{"compound": "Hf₆BGe₂", "space_group": "#157", "system": "neutral hafnium vacancy (14-fold site), 27-atom supercell", "method": "DFT-PBEsol", "density of states within about 0.4 eV of the Fermi level [states/eV per atom]": 0.740}
{"compound": "L12 TaRh3", "space_group": "Pm-3m", "system": "Ti substituting for Rh, 1 in 24", "method": "DFT-PBEsol", "density of states within about 0.4 eV of the Fermi level [states/eV per atom]": 0.609}